{"formula": "Si-terminated MoSi₂(101̄1) slab (hexagonal bulk structure) with MoOBr₄ adsorbed", "xc": "r2SCAN+rVV10//rev-vdW-DF2", "remark": "the same calculation in rev-vdW-DF2 missed its lab check on binding energies; the surface itself rearranges", "harmonic free energy of adsorption at 10 Pa (200 °C) [eV]": -2.58, "harmonic free energy of adsorption at 10 Pa (300 °C) [eV]": -2.28, "harmonic free energy of adsorption at 10 Pa (400 °C) [eV]": -1.99}